{"formula": "Bi(HSeO3)(SeO3)", "sg": "Cc, monoclinic", "case": "H self-interstitial (H_i)", "xc": "DFT-HSE06", "charge-state transition level (1+/1−) referenced to the VBM [eV]": 3.01, "charge-state transition level (1+/1−) under the CBM [eV]": 1.87}
{"formula": "B1 MgO", "case": "Al–Li complex (Al_Mg–Li_Mg)", "xc": "DFT-HSE06", "remark": "shallow levels aren't counted", "highest stable charge state [e]": 1, "lower limit of the stable charge-state range [e]": 0}
{"formula": "4H-SiC", "sg": "P6_3mc, hexagonal", "case": "Mg–Sc complex (Mg_Si–Sc_Si)", "xc": "DFT-r2SCAN", "pair binding energy (positive = bound) for Mg_Si^1+ + Sc_Si^0 -> (Mg_Si–Sc_Si)^1+ [eV]": -0.03, "pair binding energy (positive = bound) for Mg_Si^0 + Sc_Si^0 -> (Mg_Si–Sc_Si)^0 [eV]": 0.14, "pair binding energy (positive = bound) for Mg_Si^0 + Sc_Si^1- -> (Mg_Si–Sc_Si)^1- [eV]": 0.04, "pair binding energy (positive = bound) for Mg_Si^1- + Sc_Si^1- -> (Mg_Si–Sc_Si)^2- [eV]": -0.30, "pair binding energy (positive = bound) for Mg_Si^2- + Sc_Si^1- -> (Mg_Si–Sc_Si)^3- [eV]": -0.91}
{"formula": "Hf5Ge2.25Sn0.75", "sg": "P63/mcm", "case": "random alloy", "xc": "DFT-r2SCAN", "formation enthalpy [eV/atom]": -0.64}
{"formula": "Hg0.758Pb0.242Te", "sg": "F-43m", "case": "random alloy", "xc": "r2SCAN+rVV10", "remark": "The cell didn't keep the structure that is given, since its atoms moved up to 2.1 Å from their sites, the atoms of one kind of site moved 0.51 Å together and it was strained by 8%, so its values are those of a distorted form; The semilocal gap was 0.20 eV narrower at other k-points than at the end members' valleys, so the gap is too wide by about that", "mixing energy [meV per atom]": -11.0, "regular solution parameter Ω [eV per shared site]": -0.120, "density [g/cm³]": 7.92, "relative volume deviation from Vegard's law [%]": -6.9}
{"formula": "intermetallic Ca3Cu2Al7 (10-11) surface", "sg": "R-3m, rhombohedral", "case": "top layer Al, then Ca and Cu", "xc": "DFT-r2SCAN", "work function Φ [eV]": 3.40}
{"formula": "Re6Se7I4", "sg": "R3c, rhombohedral", "xc": "r2SCAN+rVV10", "formation enthalpy [eV/atom]": -0.43}
{"formula": "Ba2GeO4", "sg": "P2_1/c, monoclinic", "case": "substitutional Ho impurity at the Ba site (Ho_Ba), 4e (0.04, -0.0, 0.3), under optimal growth conditions for forming this defect", "xc": "r2SCAN with HSE06 band edges", "formation energy (charge +1, Fermi level at VBM) [eV]": -2.84, "formation energy (charge -1, Fermi level at VBM) [eV]": 5.49}
{"formula": "Sr3In11", "sg": "Immm", "case": "(123) surface, ending in In over In and 2 In", "xc": "DFT-r2SCAN", "out-of-plane displacement of outer indium atoms (positive away from the slab centre) [angstrom]": 0.03}
{"formula": "In2MoO6 (indium molybdenum oxide)", "sg": "P4_2/mnm, tetragonal", "case": "substitutional Sn impurity at the In site (Sn_In)", "xc": "r2SCAN with HSE06 band edges", "remark": "further charges may be stable; Its formation energy is below zero at every Fermi level, so either the crystal takes up this defect in bulk, or a competing phase that would limit it isn't listed", "E_ZPL (hole capture, initial charge 0) [eV]": 1.98, "Franck-Condon shift dFC for capture of a hole by a center of charge 0 [eV]": 0.59, "mean phonon energy of the q → q + 1 hole-capture transition with q = 0 [meV]": 74, "S (Huang–Rhys, lower bound) for h⁺ capture at q = 0": 8.0, "classical nonradiative hole-trapping barrier (defect charge 0 before capture) [eV]": 0.81, "emission maximum assuming radiative hole capture by a center of charge 0 [eV]": 1.39}
{"formula": "Ba3B2N4", "sg": "P212121", "case": "(011) surface, ending in Ba over N, from the bulk band edges", "xc": "DFT-HSE06", "valence band maximum below the vacuum level [eV]": 2.80}
{"formula": "K2Ni(SO4)2·6H2O", "sg": "P21/c", "case": "(001) surface, ending in H over half a plane of H, OH, 2 O, KH and SO2H", "xc": "r2SCAN+U", "out-of-plane displacement of outer hydrogen atoms (positive away from the slab centre) [angstrom]": 0.01}
{"formula": "ordered Ba0.25Sr0.75O (100) surface", "sg": "Pm-3m, cubic", "case": "top layer Sr2O2, then BaSrO2, from the bulk band edges", "xc": "DFT-r2SCAN", "conduction band minimum below the vacuum level [eV]": 0.62}
{"formula": "Sc2ZrCu", "sg": "P4/mmm", "case": "(100) surface, ending in 2 Sc over ZrCu", "xc": "DFT-r2SCAN", "work function Φ [eV]": 3.10}
{"formula": "ordered Hf0.875Zr0.125O2", "sg": "P1, triclinic", "case": "substitutional N impurity at the O site (N_O), 1a site at (0.68, 0.43, 0.3)", "xc": "DFT-HSE06", "remark": "further charges may be stable", "charge-state transition level (3+/1−) referenced to the VBM [eV]": 1.72, "charge-state transition level (3+/1−) under the CBM [eV]": 4.18}
{"formula": "InGaZnO4 (indium gallium zinc oxide)", "sg": "P2/m, monoclinic", "case": "Ga–Ga complex (Ga_Zn–Ga_Zn), ordered alloy", "xc": "PBE0", "pair binding energy (positive = bound) for Ga_Zn^1+ + Ga_Zn^1+ -> (Ga_Zn–Ga_Zn)^2+ [eV]": -0.41}